{"formula": "Mo2As2P", "sg": "#44", "case": "Imm2-ordered, unlike-pair fraction 30%", "xc": "HSE", "electronic DOS in a window of about ±0.4 eV centered on the Fermi energy [states/eV per atom]": 0.197}
{"formula": "C8O4S2", "sg": "#29", "xc": "mBJ", "hole eff. mass (directional harmonic avg.) [m_0]": 3.295}
{"formula": "Al8GaInAs4Sb6", "sg": "#6", "xc": "GGA-PBEsol", "atomic volume [Å³/atom]": 27.1}
{"formula": "AgNiTi4", "sg": "#123", "case": "ε_biax = +2% in the (110) plane, all other strains zero", "xc": "HSEsol", "electronic DOS in a window of about ±0.2 eV centered on the Fermi energy [states/eV per atom]": 0.512, "strain energy per atom [meV/atom]": 11.49, "mean biaxial stress (tension positive) [GPa]": 5.673}
{"formula": "NiHf2Si2", "sg": "#12", "xc": "r²SCAN", "electronic DOS in a window of about ±0.2 eV centered on the Fermi energy [states/eV per atom]": 0.512}
{"formula": "Cu2MgCa2", "sg": "#71", "xc": "BEEF-vdW", "electronic DOS in a window of about ±0.2 eV centered on the Fermi energy [states/eV per atom]": 0.616}
{"formula": "AlCr2TiC2", "sg": "#194", "xc": "GGA-PBEsol", "atomic volume [Å³/atom]": 10.6}
{"formula": "C9F5N", "sg": "P-1", "xc": "r²SCAN", "one-third of the trace of the high-frequency dielectric tensor": 2.649, "polarization-averaged long-wavelength refractive index": 1.628}